Calculated properties

formula; case; theory; remark; shortest bond from adsorbate H to surface Pd [Å]
B2H6 adsorbed on bare Pd(111); coverage 0.95 per nm², intact; RPBE; at best metastable, as a reacted form is lower in r2SCAN+rVV10; 1.86